Calculated properties

Calculations on ordered In₀.₄Ga₀.₆P (C2) (at the lattice parameters of In₂Ga₃As₅) with DFT (PBE) yield a θD from elastic constants of 337.3 K.
Calculations on ordered AlP₀.₅As₀.₅ (P4̄m2) with GFN1-xTB (tight binding) yield a cell volume per atom of 21.4 Å^3/atom.
Calculations on MoTiSi₄ (F222) (+2% strain along [100], no Poisson relaxation) with DFT (PBEsol) yield a calculated band gap Eg of 0.00 eV.
With r2SCAN meta-GGA, we obtain for ordered CdS₀.₆Se₀.₄ (I4̄m2) a formation energy of -0.77 eV per atom.
Calculations on ZnCdNi4O8 (F-43m) (on the lattice of ZnCdRh4O8) with DFT (PBEsol) yield an average nearest-neighbour interatomic distance of 2.024 Å and an average of the 6 shortest interatomic distances from the Ni site of 2.009 Å.
With EAM (force field), we obtain for L10 CuAu (P4/mmm) (+1% (001) biaxial strain) an energy relative to the unstrained structure of 0.444 meV per atom and an avg. in-plane stress (+ = tension) of 0.458 GPa.
Calculations on Au₃KS₂ (C2/m) (+1.5% uniaxial deformation along [001]) with PBE0@PBE yield a calculated band gap Eg of 2.77 eV.
With BLYP, we obtain for Na2TaNbO6 (Fm-3m) (-1% uniaxial strain along [110]) a calculated band gap Eg of 1.87 eV.
With r2SCAN meta-GGA, we obtain for ordered Hf₀.₂₅Ti₀.₇₅O₂ (Cm) (remark: doubtful: it includes the strain energy of another functional's geometry) a formation energy of -3.46 eV per atom.
With rev-vdW-DF2, we obtain for Sn₂S₃O₁₂ (R3̄) a cell volume per atom of 14.0 Å^3/atom.
With DFT (PBEsol), we obtain for TiGeSi (C2/c) (+0.8% biaxial strain in the (001) plane) a calculated band gap Eg of 0.00 eV.
Calculations on Zr2Rh (I4/mcm) with BLYP yield a mean density of states in a window of roughly ±0.2 eV centred on EF of 1.479 states/eV per atom.
Calculations on trigonal Mg₃Sb₂ with MACE-MPA-0+D3(BJ) (machine-learned potential) (remark: without LO-TO splitting) yield a highest-frequency Γ mode without LO–TO splitting of 250 cm⁻¹.
Calculations on CoTi₃Si₈ (Pm3̄m) (at the lattice parameters of CoNi₃Si₈) with DFT (PBE) yield a mean density of states in a window of roughly ±0.4 eV centred on EF of 0.572 states/eV per atom.
Calculations on In₂Sc₂YN₅ (R3m) with PET-MAD-S 1.6 (machine-learned potential) yield a cell volume per atom of 12.4 Å^3/atom.
Calculations on LiVF3 (R-3) (+1% biaxial strain in the (0001) plane, other dimensions held) with DFT (PBEsol) yield an average nearest-neighbour interatomic distance of 1.942 Å, a shortest bond length from Li to its first coordination sphere of 1.913 Å and a largest Li–ligand distance in the first coordination shell of 2.150 Å.